DFT results

| compound | space group | functional | calculated direct band gap [eV] |
|---|---|---|---|
| BiGaO₃ | Cm | HSE06 | 3.93 |